Simulation summary

- β-Ga2O3 (C2/m), Mg on Ga's site next to N on O's site, charge +3, spin 1/2, on the O site with 3 Ga at a mean 1.91 Å and the Ga site with 6 O at a mean 2.00 Å, about C1 symmetry, nucleus: O with 1 N at 1.34 Å, 1 Ga at 1.98 Å and 1 Mg at 2.17 Å, 1.34 Å from the atom with the most spin: r2SCAN on HSE06 geometries ¹⁷O quadrupole coupling constant -12.5 MHz, integrated spin magnetization in the atom's Voronoi volume 0.147 electrons
- monoclinic HfO2 (P21/c), S on O's site next to Ta on Hf's site, charge 0, spin 1/2, on the O site with 3 Hf at a mean 2.08 Å, about C1 symmetry, nucleus: Hf with 6 O at 2.04 to 2.34 Å and 1 S at 2.38 Å, 4.43 Å from the atom with the most spin: PBEsol on HSE06 geometries (remark: hardly checked against measurements for such a metal; the isotropic part lacks core polarization) isotropic hyperfine coupling constant of ¹⁷⁷Hf 20.6 MHz, dipolar ¹⁷⁷Hf hyperfine coupling constant T (A∥ = a_iso + 2T) 1.04 MHz
- magnesium oxide (MgO) (Fm-3m), Zn atom occupying a Mg lattice site, charge +1, spin 1/2, about D2h symmetry, nucleus: O with 5 Mg at 2.09 to 2.11 Å and 1 Zn at 2.13 Å, 2.94 Å from the atom with the most spin, mean of 2 alike: DD-PBE0 on HSE06 geometries ¹⁷O Fermi contact term 4.65 MHz, anisotropic part b of the ¹⁷O hyperfine interaction (A∥ = a_iso + 2b) -2.54 MHz, ¹⁷O quadrupole coupling constant -1.50 MHz, integrated spin magnetization in the atom's Voronoi volume 0.010 electrons
- wurtzite CdSe (P63mc), vanadium atom occupying a Cd lattice site: DD-RSH-CAM (remark: this method missed its lab check on levels) ZPL position for hole capture by a center of charge 0 1.26 eV, relaxation energy for hole capture in charge state 0 0.52 eV, ⟨ħω⟩ (h⁺ capture, initial q = 0) 22 meV, HR factor S, lower limit (h⁺ capture, charge state 0) 23.7, ΔEb (classical, nonradiative hole capture, q = 0) 0.27 eV, emission peak energy for radiative hole capture in charge state 0 0.74 eV
- short-circuited capacitor of tetragonal P4mm PbTiO3 (001) between a SrO-terminated SrRuO3(001) bottom electrode and a Pd(001) top electrode, 17 cation planes thick, ending in TiO2, cubic perovskite SrRuO3 and fcc Pd strained to fit the film, abrupt single-domain model, at the top electrode: PBEsol with a finer k-mesh on r2SCAN+rVV10 geometries (remark: the same calculation in r2SCAN+rVV10 missed its lab check; sensitive to spin; a band edge is near the Fermi level in r2SCAN+rVV10, so carriers may spill into the film; carriers spilled into the film in r2SCAN+rVV10, so barriers and fields reflect a pinned band edge, not the interface; includes any change in the interface's bonding) change in electron barrier height on polarisation reversal (pointing away from the electrode minus towards it) 0.85 eV
- zinc-blende GaSb (F-43m), defect pair of a Te atom occupying a Sb lattice site and a Si atom occupying a Sb lattice site, charge 0, Cs symmetry, local vibrational mode: the highest of 3: HSE06 at r2SCAN's lattice harmonic frequency calculated in the 64-atom host supercell with one k-point 365 cm⁻¹
- an O vacancy with added Cl near the interface of amorphous HfO2 on amorphous SiO2, 5.5 Å into the amorphous HfO2 from interface 1: r2SCAN (remark: one site in one model; one charge is only metastable; the glass itself may hold the carrier; the same calculation in HSE06 missed its lab check) ε(+2/+1) − E_VBM, a-HfO2 -0.06 eV
- isolated h-BN monolayer, one impact of a neutral 25 eV F atom, incident along the normal, on a line that passes 0.71 Å from B at the top and 0.73 Å from N at the top, slab at 0 K: PBEsol on r2SCAN geometries (remark: not checked against measurements; one trajectory, not a mean) lasting energy change of the relaxed slab holding the F and whatever left it, at rest, relative to the untouched slab and the free projectile -2.10 eV
- clean h-La2O3(0001) surface, Cl atom (in Cl3Si; bonded to Si, and to La of the surface; one of 3 alike) of reacted SiCl4 (split into Cl3Si (on La and O) and Cl (on La)), surface coverage 0.83 nm⁻²: HSE06 ΔSCF on r2SCAN+rVV10 geometries (remark: not checked against measurements; other products may be lower; a little less sure, as it converged slowly) Cl 2p3/2 core-electron binding energy shift (ΔCEBE) relative to Cl bound to Si in an isolated SiCl4 molecule -1.35 eV
- α-quartz SiO2 (P3221), vacancy of Si next to interstitial H, net spin 1 μB at charge 0 and 0 μB at charge -1, in a metastable form at charge -1: DD-r2SCAN configuration-coordinate difference ΔQ between the q = 0 and q = -1 equilibrium geometries 6.80 amu^½ Å, maximum ionic displacement between the 0 and -1 charge states 1.03 Å
- reaction RuO(PhEt)* → Ru(PhEt)* + O* on Ru(10-15), PhEt: ethylbenzene: harmonic transition-state theory on r2SCAN+rVV10//rev-vdW-DF2 (remark: the same calculation in rev-vdW-DF2 missed its lab check on barriers; an adsorbate's ring lies on the surface, and has nearly left its metal; the barrier may be too low, as DFT didn't follow the whole path) log10 of the reverse rate constant in s⁻¹ at 300 °C, per site at unit coverages 5.1
- a-InGaZnO4 with 6.9 surface OH sites per nm², band of the bend of OH bonded to In and Zn (the higher in wavenumber of 2 such; one mode per cell) at the reacting site after the step O-H* + O-SiH2(NHtBu)* → (O)2SiH2* + tBuNH2 (earlier: SiH2(NHtBu)2 binds at O-H and loses NHtBu as tBuNH2), 1.2 nm² surface cell: rev-vdW-DF2 (remark: such values missed their lab check in r2SCAN+rVV10; one small patch, and a learned potential made the glass; the product may have lower forms) harmonic frequency 857 cm⁻¹
- zircon (ZrSiO4), vanadium atom occupying a Si lattice site: DD-RSH-CAM (remark: less sure for a partly filled d or f shell; this method missed its lab check) charge-state transition level (0/+) referenced to the VBM 3.51 eV, donor ionization energy (0/+) 4.48 eV, acceptor ionization energy (-/0) 4.52 eV, charge-state transition level (-/0) under the CBM 3.48 eV
- Ge-Ge bond cleavage in GeH2(GeH3)-GeH3 (a cluster model of germanium) by OH⁻ in aqueous solution, microsolvated with 1 extra H2O, 1 mol·L⁻¹ etchant, adduct-free direct route: ωB97M-V/SMD//B3LYP-D4 (remark: this method missed its lab check; with so few waters the separated reactants lie too high, so the etchant seems too reactive) G_rel of the reactant complex (RC) at 25 °C, with the infinitely separated reactants set to zero 27.1 kJ/mol, ΔG(separated reactants → intermediate) at 25 °C, with the bond cleaved and a new substituent on the central atom 49.6 kJ/mol, G(TS2) − G(separated reactants) for H transfer at 25 °C 91.3 kJ/mol, relative free energy of the product complex (PC) at 25 °C, with the sum of the isolated reactants set to zero 37.4 kJ/mol
- hydroxylated α-Al2O3(0001), with 15.3 bridging OH per nm², reaction O-H* + B(OiPr)3 → O-B(OiPr)2* + iPrOH (first ligand exchange), 1.37 nm² cell: RPBE//r2SCAN+rVV10 (remark: not checked against measurements) reactant adsorption energy (negative if bound) 0.70 eV, ΔE from infinitely separated reactants to infinitely separated products 0.87 eV, net energy change from isolated reactants to isolated products at the most favorable site examined 0.72 eV, ΔE (separated reactants → adsorbed products, before desorption) 0.92 eV, volatile by-product desorption energy -0.05 eV
- 4H-SiC (P63mc), defect pair of an O atom occupying a C lattice site and a C-on-Si antisite, 4H polytype, charge +1, spin 1/2, on the hexagonal site of C and the quasi-cubic site of Si, about Cs symmetry, nucleus: Si with 4 C at 1.87 to 1.91 Å, 2.67 Å from the atom with the most spin, mean of 2 alike: PBEsol on HSE06 geometries integrated spin magnetization in the atom's Voronoi volume 0.039 electrons